First-principles data

Within DFT-r2SCAN, Ca3MgV2O9 (P-3c1, trigonal) is found to have a ΔH_f of -3.00 eV per atom.

LaPtGe (Pmmn, orthorhombic) was studied in DFT-r2SCAN, where its ΔH_f equals -1.18 eV per atom.

Cu3I2Br (Imm2, orthorhombic) was studied in DFT-r2SCAN, where its ΔH_f equals -0.23 eV per atom.

Within r2SCAN+rVV10, Ba2BeBi2 (Ibam, orthorhombic) is found to have a ΔH_f of -0.80 eV per atom.

BeUO4 (Cmcm, orthorhombic) was studied in r2SCAN+rVV10, where its ΔH_f equals -3.09 eV per atom.

SrCaHfO4 (P4_122, tetragonal) was studied in DFT-r2SCAN, where its ΔH_f equals -3.45 eV per atom.

Cs2BaW2O8 (C2/c, monoclinic) was studied in DFT-r2SCAN, where its ΔH_f equals -2.61 eV per atom.

Within DFT-r2SCAN, K2AsF5 (Cmcm) is found to have a ΔH_f of -2.69 eV per atom.

Within DFT-PBE, CeTc2 (Fd-3m, cubic) is found to have a ΔH_f of -0.04 eV per atom.

Within DFT-r2SCAN, Pb3ZnTi3Ge2O14 (P321) is found to have a ΔH_f of -2.23 eV per atom.

Within DFT-PBE, cubic Laves phase SrIr2 is found to have a ΔH_f of -0.26 eV per atom.

Heusler LuNi2Sn (Fm-3m) was studied in DFT-r2SCAN, where its ΔH_f equals -0.48 eV per atom.

AgNbOF4 (C2, monoclinic) was studied in r2SCAN+rVV10, where its ΔH_f equals -2.69 eV per atom.

Within DFT-r2SCAN, TaSn2 (Fddd, orthorhombic) is found to have a ΔH_f of 0.01 eV per atom.

Within DFT-HSE06, Al6C3N2 (R-3m) is found to have a ΔH_f of -0.56 eV per atom.

Within r2SCAN+rVV10, antimony chloride oxide (P4/nmm, tetragonal) is found to have a ΔH_f of -1.31 eV per atom. Measurements on SbOCl (P21/c) find a formation enthalpy of -374 kJ/mol (298.15 K).

Within DFT-r2SCAN, Ca5Pd2Sb (I4/mcm, tetragonal) is found to have a ΔH_f of -0.77 eV per atom.

PrPd2In (P6_3/mmc, hexagonal) was studied in DFT-r2SCAN, where its ΔH_f equals -0.83 eV per atom.

3C-carborundum was studied in r2SCAN+rVV10, where its ΔH_f equals -0.32 eV per atom. When it is measured, the formation enthalpy is -65.3 kJ/mol (cubic, beta, 298.15 K).

Within DFT-PBEsol, DCPA (P2_1, monoclinic) is found to have a ΔH_f of -2.45 eV per atom. Measurements on CaHPO4 (P-1) find a formation enthalpy of -435.2 kcal/mol (298 K).

Within DFT-r2SCAN, NaCuSe (P4/nmm) is found to have a ΔH_f of -0.72 eV per atom.

Within r2SCAN+rVV10, RbCu2Si (Cmmm, orthorhombic) is found to have a ΔH_f of -0.02 eV per atom.

MoSb2 (C2/m, monoclinic) was studied in DFT-r2SCAN, where its ΔH_f equals 0.01 eV per atom.

Th2AuSi3 (Imm2, orthorhombic) was studied in r2SCAN+rVV10, where its ΔH_f equals -0.81 eV per atom.